formula	method	remark	insulator mass density ρ [g/cm^3]	high-frequency dielectric constant of the insulator
amorphous HfO2 on InP	r²SCAN	a learned potential made the glass; this method failed its lab check	8.912	4.128
a-Mg$_{0.9}$Hf$_{0.1}$O$_{1.1}$/Ge interface	r²SCAN	a learned potential made the glass; this method failed its lab check	3.921	3.063